| Crystal | Symmetry | Case | Theory | Remark | Electron effective mass [m_0] |
|---|---|---|---|---|---|
| AgZnVO4 | No. 82 | - | r2SCAN | - | 1.49 |
| ZrTeS4 | No. 12 | two-dimensional crystal, 1 layer | GLLB-SC | doubtful | 0.32 |
| LiZnCl3 | No. 36 | two-dimensional crystal, 1 layer | rVV10 | - | 0.51 |
| Ba2Sr2P2O | No. 139 | - | LMBJ | - | 0.36 |
| Ca3MgNb2N6 | No. 1 | - | HSE06 | - | 0.87 |
| Pb2Sb2O4ICl | Amm2 | - | r2SCAN | doubtful: two programs disagree under PBEsol | 0.41 |
| Y2Sb4O8BrCl | I4/mmm | - | r2SCAN | - | 0.27 |
| Mo3Te2Se4 | No. 8 | - | TPSS | doubtful | 0.58 |